aqueous [MoO2(C6H4O2)2]²⁻, distorted octahedral, singlet, ligand bound by 4 phenolic O; ligand, in any protonation state: catecholate / B3LYP-D4/C-PCM with no outer waters / zero-point energy 472.2 kJ/mol / coordination number of Mo 6